First-principles data

| compound | space group | system | experiment | theory | remark | highest Γ-point phonon frequency [1/cm] |
|---|---|---|---|---|---|---|
| ordered Si<sub>0.3</sub>Ge<sub>0.7</sub> | R3m, #160 | +2% biaxial strain parallel to (0001) | - | DFT (r2SCAN) | without LO-TO splitting | 452 |
| C54 TiGe<sub>2</sub> | - | -1% uniaxial strain parallel to [001] | - | hybrid DFT (HSE06) | without LO-TO splitting | 334 |
| Sr<sub>2</sub>SeH<sub>2</sub> | I4/mmm, #139 | +6.75% [110]/[001] shear strain | - | DFT (LDA) | without LO-TO splitting | 956 |
| RbMgSbBr<sub>6</sub> | P312, #149 | - | - | DFT (r2SCAN) | without LO-TO splitting | 244 |
| Ni<sub>2</sub>AuPb | P4/mmm, #123 | - | - | HSE12s | without LO-TO splitting | 187 |
| β-BeO | - | -2% uniaxial strain parallel to [110] | unstrained BeO (bromellite, P63mc): highest zone-centre phonon = 1097 cm⁻¹ (Raman) | DFT-PBEsol | without LO-TO splitting | 972 |
| Heusler TiCo<sub>2</sub>Al | Fm-3m, #225 | +3.6% biaxial strain parallel to (001) | - | EAM (force field) | without LO-TO splitting | 302 |
| Rh<sub>3</sub>Ru | Pm-3m, #221 | - | - | DFT (r2SCAN) | without LO-TO splitting | 216 |
| Be<sub>3</sub>ZnTe<sub>4</sub> | P-43m, #215 | - | - | DFT-PBEsol | without LO-TO splitting | 500 |
| SrNiSnN | P4/nmm, #129 | - | - | SevenNet-0 (machine-learned potential) | without LO-TO splitting | 542 |
| Ba2OsBiO6 | R-3 | +1.5% uniaxial strain along [1-100], other dimensions held | - | MACE-MPA-0 (machine-learned potential) | not the ground state; without LO-TO splitting | 648 |
| Ba<sub>2</sub>ZrTiO<sub>6</sub> | Fm-3m, #225 | +0.75% uniaxial strain parallel to [111] | - | DFT (r2SCAN) | without LO-TO splitting | 775 |
| Ca<sub>2</sub>Sb<sub>2</sub>O<sub>7</sub> | C2/m, #12 | - | - | SOGGA | without LO-TO splitting | 840 |
| AgCdAlSe<sub>3</sub> | Cm, #8 | - | - | DFT-PBEsol | without LO-TO splitting | 377 |
| HfPdCu | I4mm, #107 | - | - | DFT-PBEsol | without LO-TO splitting | 197 |
| TiCuAg | I4mm, #107 | - | - | DFT-PBEsol | without LO-TO splitting | 257 |